Within HSE06 on r²SCAN+rVV10 geometries, a free-standing (110) slab of tetragonal (P42/nmc) ZrO2 with 6 cation layers (indexed on a 3.6 × 3.6 × 5.2 Å cell, with 2 H2O taken up on each face per 26 Å² cell) (remark: not checked against measurements; sensitive to the arrangement of H; the k-mesh can miss a band edge) is found to have a mean IE of the two faces of 6.71 eV, an electron affinity χ (two-surface average) of 0.94 eV and a calculated energy band gap (counting any surface states) of 5.78 eV.

Within one-shot HSE06 on r²SCAN+rVV10 orbitals and geometries, a free-standing (001) film of 6 cation layers cut from polar orthorhombic (Pca21) Hf0.5Zr0.5O2 (polar axis c, Hf and Zr in alternate planes, with 4 H2O taken up on each face and 1 × (H⁺ taken off on the positive face and H⁺ added on the negative face) per 26 Å² cell) (remark: not checked against measurements; some molecules are loosely bound and turn easily; sensitive to the arrangement of H; the k-mesh can miss a band edge) is found to have an IP of the P+ surface of 7.34 eV, an ionization energy of the negative polar surface of 7.49 eV, an EA (positive polar face) of 1.50 eV, an E_vac − E_CBM at the negative polar face of 1.66 eV and a calculated energy band gap (counting any surface states) of 5.83 eV.

Within HSE06 on r²SCAN+rVV10 geometries, a substrate-free HfO2 film with a thickness of 8 cation layers, cut parallel to the (101) plane of the polar Pca21 crystal (polar axis c, with 2 × (F⁻ added on the positive face and O replaced by F on the negative face) per 36 Å² cell) (remark: this method missed its lab check; it may have no barrier to the lower form; only metastable; the k-mesh can miss a band edge) is found to have an IE from the bulk valence band edge (P⁺ face) of 8.16 eV and an ionisation energy I from bulk E_v at the surface with negative bound charge of 7.60 eV.